Simulation summary

Crystal; Space group; Case; Functional; Result
MgZnIn4Se8; R3m, rhombohedral; -; HSE06; calculated Eg^dir 0.768 eV
rock-salt beryllia; -; -; PBEsol; total-energy difference E − E_P42/mnm 406.6 meV atom⁻¹
Ba2Ru3O8; C2/m, monoclinic; (001) plane strained biaxially by -2.4%; PBEsol; cell volume per atom 14.2 Å3/atom
Hg2Mg2STe3; Pmmm; -; PBEsol; cell volume per atom 24.9 Å3/atom
Y4SeS3; Cmmm, orthorhombic; -; r²SCAN; "density 5.047 g/cm^3; average nearest-neighbor distance ⟨dNN⟩ 2.742 angstrom; unit-cell parameter a 7.923 angstrom; unit cell dimension b 11.18 angstrom; lattice constant c 3.943 angstrom; mean distance d_avg of the 6 nearest atoms from the Y site 2.797 angstrom"
Pb4SnSTe4; R-3m, rhombohedral; -; WC; calculated Eg^dir 0.438 eV
LaTaO4; Cmc21; -; r²SCAN; formation energy from the elements -3.56 eV/atom
PbBi2HfO6; R3; -; PBEsol; "energy at which optical absorption first reaches 10 per micrometre 2.676 eV; optical reflectance for 589 nm light 24.57 %; refractive index n (λ = 589 nm) 2.966; extinction coefficient at 589 nm 0.000; refractive index n (λ = 193 nm) 1.992; extinction coefficient at 193 nm 1.841"
NbRu5Ge4; P4/mmm, tetragonal; -; LAK; DOS near EF (about ±0.2 eV) 0.418 states/eV per atom
Co3NiCu2; P4mm, tetragonal; -; EAM (force field); bulk elastic modulus 149 GPa
Hf2CrNi; P4/mmm, tetragonal; -; LDA; "DOS near EF (about ±0.2 eV) 1.052 states/eV per atom; Fermi-surface average of vF 3.054 10⁵ m/s; spin polarization near EF -15.38 %; maximum atom-resolved spin moment 0.922 μ_B"
SnTiBr6; C2/m, monoclinic; -; r2SCAN+D3(BJ); formation energy from the elements -1.31 eV/atom
VGaO3; P63/mmc, hexagonal; -; PBEsol; "optical reflectance for 589 nm light 15.10 %; refractive index n (λ = 589 nm) 2.230; extinction coefficient at 589 nm 0.273; refractive index n (λ = 193 nm) 2.381; extinction coefficient at 193 nm 1.319"
Hg8SeTe7; Fmm2; -; MACE-MPA-0 (machine-learned potential); formation energy from the elements -0.19 eV/atom
SrAuNi4; P-6m2; -; LDA; calculated bandgap 0.00 eV
Mn2FePd9; P-3m1, trigonal; -; PET-OMat-S (machine-learned potential); formation energy from the elements -0.21 eV/atom